Calculations on a cadmium vacancy defect in Cd$_2$GeP$_4$Sn (No. 82) (site 2c at 0 0.5 0.25, in the growth that favours it most) with r²SCAN with HSE06 band edges (remark: further charges may be stable) yield a formation energy with Fermi level in mid gap of 1.97 eV.
With HSE06, we obtain for Fe2TeSe (P4mm) a calculated layer band gap of 1.08 eV.
Calculations on Zr vacancy in Sr2Zr3O8 (C2/m) (site 4h at 0 0.26 0.5) with r²SCAN with HSE06 band edges (remark: further charges may be stable) yield a unpaired electrons (charge +3) of 1, a unpaired electrons (charge +2) of 0.00, a unpaired electrons (charge +1) of 1, a unpaired electrons (charge -1) of 1, a unpaired electrons (charge -2) of 0.00 and a unpaired electrons (charge -4) of 0.00.
Calculations on Ir vacancy in Ti2Ir2BiAs (Pm) (site 1a at 0.74 0 0.01) with r²SCAN with HSE06 band edges yield a unpaired electrons (charge +1) of 0.00, a unpaired electrons (charge 0) of 1, a unpaired electrons (charge -1) of 2 and a unpaired electrons (charge -2) of 3.
Calculations on a chlorine atom occupying an oxygen lattice site in La$_2$O$_8$S$_2$Ta$_3$ (No. 58) (site 8h at 0.06 0.4 0.26) with r²SCAN with HSE06 band edges (remark: further charges may be stable) yield a zero phonon line (hole capture at charge 0) of 1.05 eV, a relaxation energy (hole capture at charge 0) of 0.54 eV, a mean phonon energy (hole capture at charge 0) of 81 meV, a lower bound on the Huang Rhys factor (hole capture at charge 0) of 6.6, a classical barrier to nonradiative capture (hole capture at charge 0) of 0.13 eV and an emission peak if radiative (hole capture at charge 0) of 0.52 eV.
Calculations on Ga$_2$GeMn$_2$(001) surface (No. 12) (top layer Ga, then Mn) with r2SCAN yield a surface energy of 1.2 J/m².
With r²SCAN with HSE06 band edges, we obtain for a fluorine self-interstitial in cubic barium fluoride (No. 225) (in the growth that favours it most) (remark: further charges may be stable) a formation energy with Fermi level in mid gap of -1.13 eV.
Calculations on AlFO$_4$Sr$_3$(100) surface (No. 140) (top layer Sr, then 2 O, from the bulk band edges) with r2SCAN (remark: The ionisation energy lies outside the usual range, so it may be wrong; The electron affinity lies outside the usual range, so it may be wrong) yield an ionization potential of 1.3 eV.
Calculations on In$_5$IrY(112) surface (No. 123) (top layer 2 In, then YIrIn) with r2SCAN yield an outer atoms move out from slab middle (In) of 0.19 Å.
With r2SCAN, we obtain for MnSiTa(0001) surface (No. 189) (top layer Mn$_3$Si$_2$, then Ta$_3$Si) a work function of 4.3 eV.
With r2SCAN, we obtain for CdCu$_2$SSe$_3$Sn(010) surface (No. 8) (top layer Cu$_2$Se$_2$, then CdSnSeS) a work function of 5.6 eV.
With r²SCAN with HSE06 band edges, we obtain for a magnesium atom occupying a sodium lattice site in sodium arsenide (Na$_3$As) (No. 194) (site 2b at 0 0 0.25, in the growth that favours it most) a formation energy with Fermi level in mid gap of -0.43 eV.
Calculations on the (20-1) surface of Ce5C6Br3 (C2/m) (ending in Ce over C) with r2SCAN yield a work function of 2.5 eV.
Calculations on a neutral lead vacancy defect in suredaite (PbS$_3$Sn) (Pb-rich) with r²SCAN+rVV10 yield a change of net moment of 0.0 μB.
Calculations on AgKSe(001) surface (No. 129) (top layer K, then Se) with r²SCAN+rVV10 yield a surface energy of 0.2 J/m².
Calculations on S$_2$SeSr$_6$Te$_3$(10-1) surface (No. 12) (top layer S2SeSr6Te3, then S2SeSr6Te3) with r²SCAN+rVV10 yield a tensile surface stress averaged over directions of 0.8 N/m.